Calculated properties

## W₃Mo₅ (No. 229), substitutional Fe on the Mo site (next to 8 Mo), substituted fraction x = 1/20
r2SCAN+rVV10 results
near-Fermi-level density of states (DOS, window half-width ≈ 0.4 eV): 0.520 states/eV per atom
spin polarization near EF: 4.91 %
maximum atom-resolved spin moment: 3.030 μ_B

## Ba₇Al₁₃ (No. 164), substitutional Ga on the Al site (6-fold site), substituted fraction x = 1/26
PBEsol results
lattice parameter a: 5.951 angstrom
c: 16.96 angstrom
mean dopant-site bond length (CN = 6): 3.018 angstrom
atomic volume change ΔΩ/Ω0: -0.148 %